compound & space group & system & expt. & method & remark & result \\
\hline
Sc7SnO12 & C2 & far pair & - & r2SCAN meta-GGA & doubtful & theoretical largest eigenvalue gap in the neighborhood of the Fermi level 2.416 eV \\
Sc2Br2Cl & C2/m & - & - & DD-RSH-CAM & - & theoretical largest eigenvalue gap in the neighborhood of the Fermi level 1.596 eV; theoretical HOMO-LUMO gap 1.596 eV \\
Ga3BP4 & P-4m2 & - & - & DFT-LDA & - & theoretical largest eigenvalue gap in the neighborhood of the Fermi level 0.546 eV; theoretical HOMO-LUMO gap 0.546 eV \\
MgCd4Zn2Te7 & Imm2 & neutral Te interstitial (Te_i), 28-atom supercell & - & DFT (PBEsol) & - & theoretical largest eigenvalue gap in the neighborhood of the Fermi level 0.405 eV; theoretical HOMO-LUMO gap 0.405 eV \\
Ag2Al2S3Te & C2 & - & - & HSE03 & - & theoretical largest eigenvalue gap in the neighborhood of the Fermi level 2.412 eV; theoretical HOMO-LUMO gap 2.412 eV \\
Mg2Nb2O7 & P-1 & neutral O monovacancy (V_O) (site 5 of 7), 44-atom supercell & - & HSE06 hybrid DFT & - & theoretical largest eigenvalue gap in the neighborhood of the Fermi level 2.923 eV; theoretical HOMO-LUMO gap 2.069 eV \\
BaScCuSe3 & Cmcm & - & - & r2SCAN+rVV10 & - & theoretical largest eigenvalue gap in the neighborhood of the Fermi level 0.829 eV; theoretical HOMO-LUMO gap 0.829 eV \\
arsenopyrite-type IrN2 & - & - & - & HSE06 hybrid DFT & - & theoretical largest eigenvalue gap in the neighborhood of the Fermi level 1.152 eV; theoretical HOMO-LUMO gap 1.152 eV \\
Cd4Zn4S3Se5 & P3m1 & Cu substituting for Zn (site 2 of 4), 1 in 12 & - & HSE06 hybrid DFT & doubtful: a missing or small moment may come from starting with too little spin, or none & theoretical largest eigenvalue gap in the neighborhood of the Fermi level 1.700 eV; total spin magnetic moment of the cell 0.000 Bohr magnetons; largest local magnetic moment (spin contribution) 0.000 Bohr magnetons \\
SiO2 & P1 & - & SiO2 (phase not stated): band gap 9.0 eV (indirect) & DD-RSH-CAM & - & theoretical largest eigenvalue gap in the neighborhood of the Fermi level 11.43 eV; theoretical HOMO-LUMO gap 11.43 eV \\
K2SrSnBr6 & R3 & - & - & r2SCAN meta-GGA & - & theoretical largest eigenvalue gap in the neighborhood of the Fermi level 3.743 eV; theoretical HOMO-LUMO gap 3.743 eV \\
CsRb2BiF6 & R3 & Sb at the Bi position (Sb_Bi), site fraction 1/4 & - & DFT-LDA & - & theoretical largest eigenvalue gap in the neighborhood of the Fermi level 4.088 eV; theoretical HOMO-LUMO gap 4.088 eV \\